Simulation summary

Q: What does rev-vdW-DF2 give for additional O atom adsorbed on the Si-terminated (112) surface of tetragonal WSi$_{2}$ carrying 9.6 preadsorbed O per nm² (in-plane cell area 1.24 nm²) (remark: the surface itself rearranges; the layer rearranges into a lower form than its reference; the layer has a lower arrangement that the search missed; the search may have missed a lower arrangement of the layer; may include a further rebuilding of the surface)?
A: The shortest bond from adsorbate O to surface Si is 1.73 Å and the shortest bond from adsorbate O to surface W is 2.29 Å.

Q: What does r²SCAN+rVV10 give for OH adsorbed on β-Si3N4(0001) with 6.0 Si-H and 6.0 NH per nm² (coverage 0.67 per nm², intact) (remark: at best metastable, as a reacted form is lower in r2SCAN+rVV10; a bond of the surface opens)?
A: The shortest bond from adsorbate O to surface Si is 1.63 Å, the shortest hydrogen bond (N-H···O, from the surface's H to the acceptor) is 2.01 Å and the largest change in O-H bond length on adsorption is 0.024 Å.